compound  space group  case  theory  remark  energy relative to the I-4m2 order [meV/atom]
Au3AgIn3Sb2  C2221  -  HSE06  doubtful: it includes the strain energy of another functional's geometry  -5.904
RuNi2Pt2Pd  P4mm  -  PET-OMat-S (machine-learned potential)  -  7.918
In2Ga2BAs5  C2  -  r2SCAN  -  -0.870
MgLaIrGe$_{2}$  F222  F222-ordered  HSE06  doubtful: it includes the strain energy of another functional's geometry  20.89
CsLiCdSe$_{2}$  Cm  -  vdW-DF3-opt2  doubtful: it includes the strain energy of another functional's geometry  20.47
CaCoRuGe$_{2}$  F222  F222-ordered  rev-vdW-DF2  doubtful: it includes the strain energy of another functional's geometry  -7.005
CaCoNiSi2  I-4  -  LDA  doubtful: it includes the strain energy of another functional's geometry  -6.741
LaMnRuP$_{2}$  F222  -  HSE06  doubtful: it includes the strain energy of another functional's geometry  -20.85
BaPdRhGe2  C2  -  MACE-MPA-0 (machine-learned potential)  doubtful  -17.87
SrFeRhAs$_{2}$  F222  F222-ordered  HSE06  doubtful: it includes the strain energy of another functional's geometry  -27.96
GeSc$_{2}$S$_{4}$  Cmme  -  MS2  doubtful: it includes the strain energy of another functional's geometry  7.806
ordered Mg$_{0.2}$Cd$_{0.4}$Hg$_{0.4}$Se  C222$_{1}$  -  HSE06  -  1.549
CrHfCN  Fdd2  -  MACE-MPA-0 (machine-learned potential)  -  -9.240
SrCuMnGe$_{2}$  C2  -  r2SCAN  not the ground state; doubtful  32.73
Sc$_{4}$SiPS$_{2}$  Cccm  -  r2SCAN  doubtful: it includes the strain energy of another functional's geometry  1.879
RbNaCdTe2  Cm  -  LDA  doubtful: it includes the strain energy of another functional's geometry  12.21
CaAgZnSi$_{2}$  F222  F222-ordered  AM05  doubtful: it includes the strain energy of another functional's geometry  -0.899
BaZnGa$_{2}$Ge  F222  F222-ordered  optB88-vdW  doubtful: it includes the strain energy of another functional's geometry  -9.105
ordered Hf$_{0.5}$Zr$_{0.5}$Ga  P2$_{1}$/c  -  PBEsol  -  0.112
YMnFeSi2  C2  -  optPBE-vdW  doubtful: it includes the strain energy of another functional's geometry  13.48
BaMgAu$_{2}$Zn  C2  -  BEEF-vdW  doubtful: it includes the strain energy of another functional's geometry  6.226